formula & space group & system & method & magnetic moment [μ_B/atom] \\
\hline
C$_{2}$GaMn$_{6}$Zn & P4/mmm, no. 123 & - & SCAN & 1.33 \\
IrMoS$_{4}$ & - & 2D form & LDA & 0.00 \\